First-principles data

rev-vdW-DF2 run on step from cyclo[C(CHCH₃)CHCHCHCH]* and O* (initial state) to cyclo[C(CHCH₂)CHCHCHCH]* and OH* (final state) on the Ru(0001) facet (remark: this method missed its lab check) finished: E_TS − E_IS, with the reactants adsorbed separately as the initial state = 1.48 eV